In3PAsSb [No. 8] by PET-OMAD-S (machine-learned potential) → E_f -0.14 eV/atom
In3GaSe3S [Cm], +1% uniaxial strain along [001] by PBEsol+D3(BJ) → computed Eg 0.44 eV
HgCdZnMgSe4 [No. 82] by LAK (remark: doubtful: it includes the strain energy of another functional's geometry) → E_f -0.79 eV/atom
V2WC2 [No. 166] by SevenNet-l3i5 (machine-learned potential) → c44 61.41 GPa, polycrystalline Poisson's ratio ν (Hill average) 0.387, isotropic aggregate VP 5.343 km s⁻¹, aggregate shear-wave velocity VS 2.293 km s⁻¹, Debye temperature from elastic wave velocities 345.8 K